First-principles data

The (0001) facet of CdI2-type IrTe2 was studied in r²SCAN+rVV10, where its surface energy equals 0.41 J/m2.
TaSb3O8 (space group P-1, no. 2) was studied in r2SCAN, where its shear modulus equals 70 GPa and its Young's modulus equals 165 GPa.
Within r²SCAN0, Y3Ga5O12 (space group Ia-3d, no. 230) is found to have a formation energy of -2.88 eV/atom.
Hf2ZrN4 (space group Cmcm, no. 63) (temperature: 300) was studied in HSE06, where its lattice thermal conductivity in its best direction at 300 K by the Boltzmann equation in HSE06 equals 19.06 W/(m K), its mean lattice thermal conductivity with one isotope of each element at 300 K by the Boltzmann equation in HSE06 equals 12.38 W/(m K), its share of the heat-carrying phonons' scattering that is by four-phonon collisions at 300 K by the Boltzmann equation in HSE06 equals 11.8 %, its free path beyond which half of the heat is carried at 300 K by the Boltzmann equation in HSE06 equals 17.2 nm, its lattice thermal conductivity along a at 300 K by the Boltzmann equation in HSE06 equals 19.06 W/(m K) and its lattice thermal conductivity along b at 300 K by the Boltzmann equation in HSE06 equals 9.61 W/(m K).